formula	symmetry	system	experiment	functional	remark	result
InMgSm	P6̄2m, #189	(101̄0) face	-	r²SCAN	-	γ_surf 1.2 J/m^2
Pd₄Zn	R3̄m, #166	-	-	r²SCAN+rVV10	-	cell volume per atom 14 Å³ per atom
BiInTe2	R3m	-	-	r²SCAN+rVV10	-	incompressibility 27 GPa
Al₅C₃N	P6₃mc, #186	-	density 3.039 g/cm³ (X-ray density, X-ray diffraction)	r²SCANh	-	theoretical smallest direct band-gap energy Eg,dir 2.51 eV; ρ_calc 3.04 g/cm³; signed distance to the hull of all other phases (positive above) 57 meV/atom
AsCaCu	P6₃/mmc, #194	-	-	r²SCAN	-	cell volume per atom 20 Å³ per atom
BiCu₃S₄	Pmn2₁, #31	V_Cu (q = 0)	-	r²SCAN	-	total magnetic moment difference (cell with one vacancy minus perfect cell) 0.00 μ_B
CsSbClF3	Pbca	-	-	r²SCAN	-	net magnetization 0.0 Bohr magnetons per atom
ordered BeTe₀.₇₅Se₀.₂₅	I4̄2m, #121	(1 0 3) face	-	r²SCAN+rVV10	-	γ_surf 0.8 J/m^2
orthorhombic nickel monosilicide	Pnma, #62	Hᵢ	-	r²SCAN	-	binding energy for single-H insertion -1.09 eV; V(host + one H atom) − V(host) 2.4 Å3; M_tot(host cell + one H atom) − M_tot(host cell) 0.00 μ_B
palmierite-type lead orthovanadate	-	(011̄2) face	-	RPBE	relaxed again to a volume 9% larger than its try's	adsorption energy of atomic hydrogen at the GGA-RPBE level 0.86 eV
FeNd₃O₆	Cmc2₁, #36	-	-	r²SCAN+U	4f moments left out	net magnetization 0.5 Bohr magnetons per atom
Ga₂O₅Pb	Cmcm, #63	-	-	HSE	-	cell volume per atom 12 Å³ per atom
O₁₂Sb₄Ti₃	Ccc2, #37	-	-	HSE	-	theoretical smallest direct band-gap energy Eg,dir 3.64 eV; theoretical band gap in the presence of spin-orbit coupling 3.62 eV; ρ_calc 5.25 g/cm³; signed distance to the hull of all other phases (positive above) 84 meV/atom
CaF₆Sr₂	P3̄m1, #164	-	-	r²SCAN+U, scaled to measurement	-	Eem(Mn²⁺) from r²SCAN+U 2.33 eV
LaAsO₄ (lanthanum arsenate)	I4₁/a, #88	(1 1 4) face	-	r²SCAN	-	γ_surf 1.0 J/m^2
WSeS (tungsten sulfoselenide)	P3̄m1, #164	(0001) face	-	r²SCAN+D4	-	ionization energy 5.8 eV
BiCdClO₂	P2₁/m, #11	-	-	r²SCAN+rVV10	-	incompressibility 58 GPa
C₃₁Zr₃₂	Pm3̄m, #221	(1 0 0) face	-	the study of adsorption in HSE06 (starting from r²SCAN's structures)	-	DFT-HSE06 adsorption energy of atomic hydrogen -1.29 eV; DFT-HSE06 adsorption energy of atomic chlorine -2.86 eV; E_ads(H) − E_ads(Cl) (HSE06) 1.58 eV
CuHf₄Si₄	C2/m, #12	-	-	r²SCAN+rVV10	-	modulus of rigidity 108 GPa; Young's modulus 266 GPa
Al₁₅Ge₄Ni₃	Im3̄m, #229	-	-	r²SCAN	-	formation enthalpy -0.2 eV atom⁻¹
Cu₂O₄Y	C2/c, #15	(1 1 0) face	-	r²SCAN	may be polar	γ_surf 1.5 J/m^2
NbPt₃	Pmmn, #59	-	-	r²SCAN	-	net magnetization 0.0 Bohr magnetons per atom
Zn8Sc15RhO32	R-3m	-	-	HSE	-	theoretical band gap 4.2 eV
K₁₆Na₁₆O₄₈SnTe₁₅	P3, #143	-	-	r²SCAN	-	net magnetization 0.0 Bohr magnetons per atom
YPt2B	P6222	(10-11) surface	-	r²SCAN	-	work function 3.1 eV
CdO₂Sr	R3̄m, #166	-	-	r²SCAN+rVV10	-	ρ_calc 6.57 g/cm³; signed distance to the hull of all other phases (positive above) 21 meV/atom; cohesive energy per atom 4.41 eV atom⁻¹
As₄S₃Sc₈	C2/m, #12	-	-	r²SCAN	-	ρ_calc 4.15 g/cm³; signed distance to the hull of all other phases (positive above) 39 meV/atom; cohesive energy per atom 5.19 eV atom⁻¹; density of states at the Fermi level 0.47 per eV per atom
La₂O₄Zn	P4₂/ncm, #138	(1 1 3) face	-	r²SCAN	-	γ_surf 0.9 J/m^2
TlNdTe4	P4/nbm	-	-	HSE	4f levels left out	theoretical band gap 0.6 eV
β-iron disilicide	-	(1 1 0) face	FeSi2 (β, Cmce): ionisation energy 4.71 eV (n-type film, epitaxial on Si(111), photoelectron threshold)	HSE06, as a correction to r²SCAN+rVV10	-	ionization energy (HSE06) 5.10 eV; depth of the HSE06 conduction band minimum below the vacuum level 3.48 eV
Sc3Zn3N	Fd-3m	(110) surface	-	r²SCAN	-	γ_surf 1.7 J/m^2
ordered Rb₁.₅Na₀.₅RuO₄	P3̄m1, #164	-	-	r²SCAN	-	incompressibility 30 GPa